## wurtzite ZnO (space group P63mc), In on Zn's site next to interstitial H, net spin 1 μB at charge +1 and 0 μB at charge 0, in a metastable form at charge +1
HSE06 results
remark: one charge is never the lowest (negative U); the pair isn't bound at some charges; such energies were too low in their lab check
vertical emission energy for radiative electron capture at charge state +1: 0.22 eV
Franck-Condon photoionization energy for electron release from charge 0: 2.12 eV
vertical emission energy for radiative capture of a hole by the defect in charge state 0: 0.42 eV
vertical valence-band-to-defect transition energy, initial charge +1: 2.32 eV

## m-HfO2, vacant oxygen site next to substitutional strontium on the hafnium site, O sublattice position coordinated by 3 Hf atoms, mean separation 2.08 Å, total spin magnetization 1 μB (charge state +1), 0 μB (charge state 0)
r2SCAN results
remark: one charge is never the lowest (negative U); one charge would lose its carrier to a band; such energies were too low in their lab check
vertical emission energy for radiative electron capture at charge state +1: 3.64 eV

## periclase (MgO), substitutional rhenium on the magnesium site, net magnetization 2 μB (q = +1), 1 μB (q = 0)
HSE06 results
remark: such energies were too low in their lab check
vertical emission energy for radiative electron capture at charge state +1: 0.71 eV
Franck-Condon photoionization energy for electron release from charge 0: 3.13 eV
vertical emission energy for radiative capture of a hole by the defect in charge state 0: 3.41 eV
vertical valence-band-to-defect transition energy, initial charge +1: 5.83 eV

## rutile GeO2, substitutional vanadium on the germanium site, net magnetization 0 μB (q = +1), 1 μB (q = 0)
r2SCAN results
remark: such energies were too low in their lab check
vertical emission energy for radiative electron capture at charge state +1: 1.35 eV
vertical valence-band-to-defect transition energy, initial charge +1: 1.16 eV

## α-quartz SiO2 (space group P3221), Ge on Si's site next to a vacancy of O, net spin 1 μB at charge +1 and 0 μB at charge 0, in a metastable form at charge +1
DD-r²SCAN results
remark: one charge is never the lowest (negative U); such values missed their lab check
vertical emission energy for radiative electron capture at charge state +1: 3.61 eV
Franck-Condon photoionization energy for electron release from charge 0: 9.71 eV
vertical emission energy for radiative capture of a hole by the defect in charge state 0: 0.87 eV
vertical valence-band-to-defect transition energy, initial charge +1: 6.98 eV

## ordered Hf0.5Zr0.5O2 (space group Pc, #7), vacant oxygen site next to substitutional lanthanum on the zirconium site, on the O sublattice with 1 Hf and 2 Zr neighbours, average bond length 2.11 Å, total magnetization 0 μB for q = +1 and 1 μB for q = 0
HISS results
remark: the host also self-traps holes; such values missed their lab check
vertical emission energy for radiative capture of a hole by the defect in charge state 0: 3.38 eV
vertical valence-band-to-defect transition energy, initial charge +1: 5.78 eV

## diamond cubic Si (space group Fd-3m), S on Si's site next to S on Si's site, net spin 0 μB at charge +2 and 1 μB at charge +1
DD-r²SCAN results
remark: such values missed their lab check
vertical emission energy for radiative electron capture at charge state +2: 0.41 eV
Franck-Condon photoionization energy for electron release from charge +1: 0.45 eV
vertical emission energy for radiative capture of a hole by the defect in charge state +1: 0.69 eV
vertical valence-band-to-defect transition energy, initial charge +2: 0.74 eV

## m-ZrO2, substitutional antimony on the zirconium site, net magnetization 1 μB (q = 0), 0 μB (q = -1)
HSE06 results
remark: one charge is never the lowest (negative U); such energies were too low in their lab check
vertical emission energy for radiative electron capture at charge state 0: 1.32 eV
Franck-Condon photoionization energy for electron release from charge -1: 3.61 eV

## diamond (C), boron interstitial, net magnetization 1 μB (q = 0), 0 μB (q = -1)
HISS results
remark: the same atoms are lower as another defect; may be a broken-symmetry spin state; it has rearranged away from the named sites; such values missed their lab check
vertical emission energy for radiative electron capture at charge state 0: 2.14 eV
Franck-Condon photoionization energy for electron release from charge -1: 3.10 eV
vertical emission energy for radiative capture of a hole by the defect in charge state -1: 2.92 eV
vertical valence-band-to-defect transition energy, initial charge 0: 3.88 eV

## sinoite (Si2N2O), substitutional scandium on the silicon site, net magnetization 2 μB (q = +1), 1 μB (q = 0)
HISS results
remark: such values missed their lab check
vertical emission energy for radiative electron capture at charge state +1: 5.79 eV
vertical valence-band-to-defect transition energy, initial charge +1: 1.64 eV

## wurtzite AlN (space group P63mc), Fe on Al's site, net spin 4 μB at charge +1 and 5 μB at charge 0
HSE06 results
remark: such energies were too low in their lab check
vertical emission energy for radiative electron capture at charge state +1: 4.54 eV
vertical valence-band-to-defect transition energy, initial charge +1: 1.05 eV

## wurtzite GaN, substitutional calcium on the gallium site next to substitutional boron on the gallium site, net magnetization 1 μB (q = 0), 0 μB (q = -1)
r2SCAN results
remark: such energies were too low in their lab check
vertical emission energy for radiative electron capture at charge state 0: 1.16 eV
vertical valence-band-to-defect transition energy, initial charge 0: 1.20 eV